Calculated properties

Calculations on the oxygen vacancy near the interface between amorphous Al2O3 and SnO(001) (layer: amorphous Al2O3, distance from interface 2: 0.8 Å, bonded atoms: 2 Al) with r²SCAN+rVV10 (remark: one site in one model; one charge is only metastable; the same calculation in HSE06 missed its lab check) yield a transition level above valence band of SnO (+1/0) of -0.49 eV.